Co2Ni3Cu (0001) surface (P-3m1), 6.1 Å film; PBEsol (remark: doubtful); spin polarization around the Fermi energy: -69.78 %
CaLa2Ir, (11-20) film, about 8 Å thick (on the ordered crystal's own axes), with Y for the outermost Ca; PBEsol; spin polarization around the Fermi energy: 15.50 %
Co4CuGa5 (P4/mmm), (110) surface, 4.0 Å film; r2SCAN (remark: doubtful); spin polarization around the Fermi energy: -50.46 %
Ta2Co6B (Fm-3m); r2SCAN (remark: doubtful: the average over energy may be far from the value at the Fermi level itself, and can even change the other way); spin polarization around the Fermi energy: -32.93 %